Calculated properties

r²SCAN predicts that Sc4C2SbSe (P-6m2) has a mean interband ε2 from 800 to 2500 nm of 14. r²SCAN gives Ag5Sb (Cmmm) a mean interband ε2 from 800 to 2500 nm of 31. r²SCAN gives PdIrTi4 (P4/mmm) a mean interband ε2 from 800 to 2500 nm of 41. r²SCAN gives Ir3Sr2Ge5 (Ibam) a mean interband ε2 from 800 to 2500 nm of 30.